Calculated properties

LDA run on anatase TiO2:Sc,Ta (1 Sc and 1 Ta at Ti sites, 8-formula-unit cell), space group P-42m, lowest-energy configuration sampled, fully relaxed at zero pressure, a ≤ b in the parent anatase frame, single domain, strain held fixed, 0 K (remark: the same calculation in r2SCAN+rVV10 missed its lab check) finished: large-signal ε_r (E ∥ b, ±1 MV/cm) = 62.6, electric-field-induced polarisation in the b direction under 1 MV/cm = 5.45 μC/cm2, ESD at 1 MV/cm along b = 2.66 J/cm³
GGA-PBEsol run on perovskite SrHfO3 supercell of 8 formula units with 1 Hf replaced by Sr and 1 O removed, most favorable arrangement found, cell and ions relaxed, space group P1, pseudo-cubic axes with a ≤ b ≤ c, monodomain fixed-strain response at 0 K (remark: not checked against measurements) finished: large-signal ε_r (E ∥ b, ±1 MV/cm) = 30.4, induced polarization along b at 1 MV/cm (stiffer sense) = 2.58 μC/cm2, stored energy density at 1 MV/cm along the b axis for the stiffer field polarity = 1.29 J/cm³, field-induced polarization at 1 MV/cm along b in the softer sense = 2.62 μC/cm2, energy storage density at 1 MV/cm along b, in the softer direction = 1.31 J/cm³
GGA-PBEsol run on Al-doped rutile TiO2 with 2 Al replacing Ti and 1 O vacancy per 12 formula units, one quasi-random cell, stress-free, space group P1, the ideal rutile cell's axes a ≤ b, single domain at 0 K and fixed strain (remark: the same calculation in r2SCAN+rVV10 missed its lab check; the cell is polar, so this may be a frozen ferroelectric's response; undoped rutile TiO2 comes out much too soft) finished: ε_r along c between E = −1 and +1 MV/cm = 168, ΔP_c at 1 MV/cm (E ∥ c, stiffer sense) = 13.75 μC/cm2, stored energy density at 1 MV/cm along c (stiffer field polarity) = 6.24 J/cm³, ΔP_c at 1 MV/cm (E ∥ c, softer sense) = 15.76 μC/cm2, stored energy density at 1 MV/cm along c (softer field polarity) = 7.16 J/cm³
r2SCAN+rVV10 with PBEsol's Born charges and ε∞ run on Be-substituted rocksalt MgO (4 Be_Mg per 16-f.u. cell), one quasi-random cell, (001) film clamped to the lattice of TiN, space group P1, pseudocubic axes a ≤ b, single domain at 0 K and fixed strain (remark: not checked against measurements; r2SCAN+rVV10 misses the rise in permittivity seen in real (Be,Mg)O films) finished: through-thickness large-signal dielectric constant κ for a ±1 MV/cm field swing = 8.88, out-of-plane ΔP at 1 MV/cm (stiffer polarity) = 0.70 μC/cm2, capacitive energy density at 1 MV/cm (E ⊥ film plane, stiffer bias direction) = 0.34 J/cm³